Calculated properties

r²SCAN+rVV10 shifted to the HSE06 gap gives KNaRuCl6 (P-31c, no. 163) a refractive index in the long-wavelength limit of 1.87, an optical dielectric constant of 3.50, an index of refraction n for 589 nm light of 1.76, a birefringence Δn at long wavelengths of 0.043, a Δn at 589 nm of 0.379 and a lowest photon energy with direct absorption coefficient α_dir ≥ 1 μm⁻¹ of 1.88 eV.